Calculated properties

ScTaO4 [P-1], +1.5% uniaxial strain along [100], other dimensions held by HSEsol -> computed E_g^dir 5.001 eV
ordered Zr0.5Hf0.5O2 [C2] by r2SCAN meta-GGA -> computed E_g^dir 5.201 eV